[HSE06 on r²SCAN geometries] amorphous InGaZnO_x (In/Ga/Zn molar ratio 3/1/1), O atom (bonded to 1 In, 1 Ga and 1 Zn; 3.96 Å from the defect) at an O vacancy holding one H (charge +1; as H on metal; the missing O was bonded to 3 In; nearest metals In at 2.0 Å, In at 2.1 Å, In at 2.3 Å, Zn at 2.8 Å and Ga at 3.3 Å) (remark: such values missed their lab check; a learned potential made the glass; includes a lasting rearrangement of the glass): ¹⁷O C_Q = 5.48 MHz
[HSE06 on r²SCAN geometries] amorphous Ga-Zn oxide (Ga:Zn = 1:2), O atom (bonded to 1 Ga and 2 Zn; 3.84 Å from the defect) at an O vacancy (charge 0; the missing O was bonded to 4 Zn; nearest metals Zn at 1.7 Å, Zn at 1.8 Å, Zn at 2.0 Å, Zn at 3.1 Å and Zn at 3.3 Å) (remark: such values missed their lab check; a learned potential made the glass): ¹⁷O C_Q = 4.96 MHz
[HSE06 on r²SCAN geometries] amorphous InGaZnO_x (In/Ga/Zn molar ratio 4/1/1), O atom (bonded to 4 In; 3.43 Å from the defect) at an O vacancy holding one H (charge -1; as H on metal; the missing O was bonded to 3 In; nearest metals In at 1.4 Å, In at 2.2 Å, In at 2.6 Å, In at 3.6 Å and Ga at 3.8 Å) (remark: such values missed their lab check; a learned potential made the glass; metals trap two of the electrons, and in HSE06 such forms are almost never as stable as charge +1; includes a lasting rearrangement of the glass): ¹⁷O C_Q = -1.28 MHz
[LAK on r²SCAN geometries] amorphous InGaZnO_x (In/Ga/Zn molar ratio 2/3/1), O atom (bonded to 2 In and 2 Ga; to 2 In and 1 Ga without the defect; 3.65 Å from the defect) at an O vacancy holding one H (charge -1; as H on metal; the missing O was bonded to 1 In, 2 Ga and 1 Zn; nearest metals In at 1.6 Å, Ga at 2.0 Å, Ga at 2.1 Å, Zn at 2.7 Å and Ga at 3.5 Å) (remark: such values missed their lab check; a learned potential made the glass; it may ionize in a larger cell; metals trap two of the electrons, and in HSE06 such forms are almost never as stable as charge +1): ¹⁷O C_Q = -2.65 MHz
[LAK on r²SCAN geometries] indium zinc oxide (amorphous, 5 In per 1 Zn), O atom (neighbours In at 2.08 Å (which has 5 O), In at 2.14 Å (5 O), In at 2.17 Å (5 O); 3.99 Å from the defect) at interstitial H (charge -1; as H on metal; nearest metals In at 1.9 Å, In at 2.0 Å, Zn at 2.7 Å, In at 2.9 Å and In at 3.5 Å) (remark: such values missed their lab check; a learned potential made the glass; usually not the lowest form at this charge; includes a lasting rearrangement of the glass): ¹⁷O C_Q = 5.48 MHz, asymmetry parameter η of the electric field gradient tensor = 0.49
[r²SCAN with semicore states] amorphous In-Ga-Zn oxide (In:Ga:Zn = 1:4:1), O atom (bonded to 2 Ga and 1 Zn at 1.82 to 1.94 Å), defect-free, quenched sample 7 (remark: such values missed their lab check; a learned potential made the glass): ¹⁷O C_Q = 5.66 MHz
[r²SCAN with semicore states] indium gallium oxide (amorphous, 3 In per 1 Ga), O atom (bonded to 3 In at 2.07 to 2.14 Å) (the lower in coupling of 2 such), defect-free, melt-quenched sample 5 (remark: such values missed their lab check; a learned potential made the glass): ¹⁷O C_Q = 3.04 MHz
[HSE06 on r²SCAN geometries] gallium zinc oxide (amorphous, 5 Ga per 1 Zn), O atom (bonded to 3 Ga; 3.68 Å from the defect) at interstitial H (charge -1; as a hydroxyl; nearest metals Ga at 2.3 Å, Ga at 2.4 Å, Ga at 2.6 Å, Ga at 2.7 Å and Zn at 3.1 Å) (remark: such values missed their lab check; a learned potential made the glass; metals trap two of the electrons): ¹⁷O C_Q = 5.86 MHz
[HSE06 on r²SCAN geometries] amorphous In-Ga-Zn oxide (In:Ga:Zn = 3:2:1), O atom (bonded to 2 In, 1 Ga and 1 Zn; 3.18 Å from the defect) at an O vacancy holding one H (charge +1; as H on metal; the missing O was bonded to 1 In, 2 Ga and 1 Zn; nearest metals Ga at 1.9 Å, In at 2.4 Å, Zn at 2.5 Å, Ga at 2.6 Å and Ga at 3.5 Å) (remark: such values missed their lab check; a learned potential made the glass): ¹⁷O C_Q = 2.61 MHz
[r²SCAN with semicore states] melt-quenched amorphous InGaZnO4 (quench rate 3 K/ps), O atom (bonded to 2 Ga and 1 Zn at 1.85 to 1.96 Å), defect-free, melt-quenched sample 6 (remark: such values missed their lab check; a learned potential made the glass): ¹⁷O C_Q = 4.82 MHz
[LAK on r²SCAN geometries] amorphous InGaZnO_x (In/Ga/Zn molar ratio 2/1/2), O atom (bonded to 1 In and 2 Ga at 1.86 to 2.08 Å), defect-free, melt-quenched sample 6 (remark: such values missed their lab check; a learned potential made the glass): ¹⁷O C_Q = 5.18 MHz
[HSE06 on r²SCAN geometries] indium zinc oxide (amorphous, 2 In per 1 Zn), O atom (bonded to 2 In and 1 Zn; 3.30 Å from the defect) at interstitial H (charge +1; as a hydroxyl; nearest metals Zn at 2.4 Å, In at 2.6 Å, In at 2.7 Å, In at 2.7 Å and Zn at 3.0 Å) (remark: such values missed their lab check; a learned potential made the glass; includes a lasting rearrangement of the glass; the sign means little, as η is near 1): ¹⁷O C_Q = 4.30 MHz
[LAK on r²SCAN geometries] amorphous InGaZnO_x (In/Ga/Zn molar ratio 10/1/1), O atom (bonded to 2 In and 1 Zn; 3.26 Å from the defect) at an O vacancy (charge 0; the missing O was bonded to 3 In and 1 Zn; nearest metals In at 2.1 Å, In at 2.1 Å, Zn at 2.6 Å, In at 2.9 Å and Zn at 3.7 Å) (remark: such values missed their lab check; a learned potential made the glass): ¹⁷O C_Q = -4.86 MHz
[r2SCAN] In2O3 (amorphous), O atom (bonded to 4 In; 2.72 Å from the defect) at interstitial H (charge -1; as H on metal; nearest metals In at 2.1 Å, In at 2.2 Å, In at 2.4 Å, In at 2.5 Å and In at 3.2 Å) (remark: such values missed their lab check; a learned potential made the glass; usually not the lowest form at this charge; includes a lasting rearrangement of the glass): ¹⁷O C_Q = 1.95 MHz, asymmetry parameter η of the electric field gradient tensor = 0.89
[LAK on r²SCAN geometries] amorphous In-Ga oxide (In:Ga = 2:1), O atom (bonded to 3 In and 1 Ga; 3.25 Å from the defect) at interstitial H (charge -1; as a hydroxyl; nearest metals In at 2.6 Å, In at 2.8 Å, In at 2.8 Å, In at 2.8 Å and Ga at 2.8 Å) (remark: such values missed their lab check; a learned potential made the glass; metals trap two of the electrons, and in HSE06 such forms are almost never as stable as charge +1; includes a lasting rearrangement of the glass): ¹⁷O C_Q = -1.88 MHz
[LAK on r²SCAN geometries] gallium zinc oxide (amorphous, 2 Ga per 1 Zn), O atom (bonded to 3 Ga; 2.51 Å from the defect) at interstitial H (charge -1; as a hydroxyl; nearest metals Ga at 2.5 Å, Ga at 2.7 Å, Ga at 3.1 Å, Ga at 3.3 Å and Ga at 3.3 Å) (remark: such values missed their lab check; a learned potential made the glass; metals trap two of the electrons; includes a lasting rearrangement of the glass): ¹⁷O C_Q = 4.29 MHz
[HSE06 on r²SCAN geometries] indium gallium oxide (amorphous, 1 In per 2 Ga), O atom (bonded to 2 In and 1 Ga; 2.37 Å from the defect) at an O vacancy holding two H (charge +2; as one H on metal and a hydroxyl; the missing O was bonded to 2 In and 1 Ga; nearest metals Ga at 1.9 Å, In at 2.3 Å, In at 2.4 Å, In at 3.4 Å and Ga at 3.5 Å) (remark: such values missed their lab check; a learned potential made the glass; includes a lasting rearrangement of the glass): ¹⁷O C_Q = 5.23 MHz
[LAK on r²SCAN geometries] amorphous InGaZnO_x (In/Ga/Zn molar ratio 5/1/6), O atom (bonded to 1 In and 2 Zn; 2.79 Å from the defect) at an O vacancy (charge +2; the missing O was bonded to 3 In and 1 Ga; nearest metals In at 2.4 Å, In at 2.5 Å, Ga at 2.6 Å, In at 2.8 Å and Zn at 3.4 Å) (remark: such values missed their lab check; a learned potential made the glass): ¹⁷O C_Q = 3.83 MHz
[LAK on r²SCAN geometries] gallium zinc oxide (amorphous, 1 Ga per 1 Zn), O atom (bonded to 2 Ga and 1 Zn; 2.87 Å from the defect) at interstitial H (charge -1; as H on metal; nearest metals Zn at 1.6 Å, Zn at 1.7 Å, Ga at 3.2 Å, Ga at 3.2 Å and Ga at 3.5 Å) (remark: such values missed their lab check; a learned potential made the glass; usually not the lowest form at this charge; includes a lasting rearrangement of the glass): ¹⁷O C_Q = 4.80 MHz
[r²SCAN with semicore states] indium zinc oxide (amorphous, 1 In per 1 Zn), O atom (bonded to 2 In and 2 Zn at 1.93 to 2.20 Å) (the lower in coupling of 2 such), defect-free, melt-quenched sample 7 (remark: such values missed their lab check; a learned potential made the glass): ¹⁷O C_Q = 0.97 MHz
[r2SCAN] amorphous InGaZnO_x (In/Ga/Zn molar ratio 1/1/4), O atom (bonded to 2 Ga and 1 Zn; 3.13 Å from the defect) at interstitial H (charge -1; as a hydroxyl; nearest metals Zn at 2.4 Å, Ga at 2.6 Å, Zn at 2.6 Å, Ga at 2.7 Å and Zn at 2.8 Å) (remark: such values missed their lab check; a learned potential made the glass; the structure isn't a minimum in HSE06; it may ionize in a larger cell; metals trap two of the electrons, and in HSE06 such forms are almost never as stable as charge +1; includes a lasting rearrangement of the glass): ¹⁷O C_Q = 5.97 MHz, asymmetry parameter η of the electric field gradient tensor = 0.12
[LAK on r²SCAN geometries] indium gallium oxide (amorphous, 1 In per 5 Ga), O atom (bonded to 1 In and 2 Ga; 2.89 Å from the defect) at an O vacancy holding two H (charge 0; as two H on metals; the missing O was bonded to 3 Ga; nearest metals Ga at 1.9 Å, Ga at 2.0 Å, Ga at 2.1 Å, Ga at 3.7 Å and Ga at 3.9 Å) (remark: such values missed their lab check; a learned potential made the glass): ¹⁷O C_Q = 6.66 MHz
[LAK on r²SCAN geometries] amorphous InGaZnO_x (In/Ga/Zn molar ratio 1/3/2), O atom (bonded to 2 Ga and 1 Zn; 3.38 Å from the defect) at interstitial H (charge -1; as a hydroxyl; nearest metals Ga at 2.3 Å, Zn at 2.5 Å, Zn at 3.0 Å, In at 3.2 Å and Zn at 3.4 Å) (remark: such values missed their lab check; a learned potential made the glass; metals trap two of the electrons, and in HSE06 such forms are almost never as stable as charge +1; the sign means little, as η is near 1): ¹⁷O C_Q = -4.27 MHz
[LAK on r²SCAN geometries] amorphous InGaZnO_x (In/Ga/Zn molar ratio 1/3/6), O atom (bonded to 1 Ga and 2 Zn; 2.86 Å from the defect) at two interstitial H from a split H2 (charge 0; as one H on metal and a hydroxyl; the metals nearest to either H are Zn at 1.7 Å, Zn at 1.8 Å, Ga at 2.3 Å, Zn at 2.5 Å and In at 2.7 Å) (remark: such values missed their lab check; a learned potential made the glass): ¹⁷O C_Q = 4.74 MHz